DFT results

compound; case; theory; remark; result
a-Al₂O₃ with 7.2 OH groups per nm² after chemisorption of Ru(DMBD)(CO)₃ as Ru(DMBD)(CO)₂* with loss of CO; reaction Ru(dmbd)(CO)2* + H2 → Ru(dmbd)(CO)2(H2) (which leaves the surface), 1.11 nm² cell, gas at 10 Pa; transition-state theory on optB88-vdW//r2SCAN+rVV10; "not checked against measurements; one patch of a glass that a learned potential made; the slab has a lower form"; "log10 of the net rate per site in s⁻¹, ignoring competing reactions (150 °C) -4.2; log10 of the net rate per site in s⁻¹, ignoring competing reactions (250 °C) -2.3; log10 of the net rate per site in s⁻¹, ignoring competing reactions (350 °C) -1.1; log10 of the net rate per site in s⁻¹, ignoring competing reactions (450 °C) -0.4"
amorphous SiO₂ with 4.1 OH per 100 Å² of surface; "reaction [C4H9O3P]H* + Hf(MeCp)2Me(OMe) → [C4H9O3P]Hf(MeCp)2(OMe)* + CH4 (Hf(MeCp)2Me(OMe) = methoxo(methyl)bis(methylcyclopentadienyl)hafnium) at a full inhibitor layer of butylphosphonic acid (bound by BuPO3H2 + OH* → PC4H10O3* + H2O; 3.4 per nm²), 1.45 nm² cell"; rev-vdW-DF2//r2SCAN+rVV10; "not checked against measurements; a spectator ligand has slipped on or left its metal; one patch of a glass that a learned potential made; the slab has a lower form"; reaction energy (from the separated reactants to the adsorbed products) -1.87 eV